Simulation summary

We ran r²SCAN on I substituting for Se (next to 1 Cd, 2 Pb and 3 Sn) in PbCdSn2Se4 (P2/m) (1 in 16) (remark: doubtful: the cells may differ in a second way, such as a distortion that only some of them made, so their differences needn't come from the stated change) and found that its cell length a is 7.354 Å, its lattice constant b is 4.338 Å, its c-axis length is 7.466 Å, its mean dopant-site bond length (CN = 6) is 3.260 Å and its relative variation of the volume per atom is 4.534 %.
When LaY2IrO7 (Cmcm) is calculated with HISS, the magnetic moment per atom is 0.18 μ_B/atom.
When LaCuO<sub>3</sub> (P2<sub>1</sub>/c, no. 14) is calculated with HSE, the calculated largest spacing between adjacent energy levels near the Fermi level is 2.750 eV and the calculated energy separation between the highest filled and lowest empty states is 2.750 eV.
When ordered MgSn<sub>0.5</sub>Si<sub>0.5</sub>P<sub>2</sub> (I-4, no. 82) is calculated with r²SCAN, the harmonic mean of the directional hole effective masses is 0.446 m_e.
When the (110) surface of ZrNi5Al4 (P4/mmm) (6.1 Å film) is calculated with r²SCAN+rVV10, the work function is 4.47 eV.
When a Pd-for-Y substitution in rock-salt yttrium mononitride (1 out of 16) is calculated with HSE (remark: doubtful: a hybrid seldom loses a moment, so this one has probably kept a false state from its start), the calculated largest spacing between adjacent energy levels near the Fermi level is 0.575 eV, the calculated energy separation between the highest filled and lowest empty states is 0.000 eV, the total magnetic moment per cell is 0.000 Bohr magnetons and the max. atomic spin moment m<sub>s</sub> is 0.000 Bohr magnetons. Experiment gives undoped YN (Fm-3m) a band gap of 1.5 eV.
When a neutral Al-on-Y antisite in YRhAl5 (P4/mmm) (56-atom cell) is calculated with LDA (VWN), the D(E) averaged from about 0.4 eV below to about 0.4 eV above E<sub>F</sub> is 0.300 states/eV per atom.
When PtIBrCl (C2) is calculated with GGA-PBEsol, the atomic volume is 27.8 A^3/atom.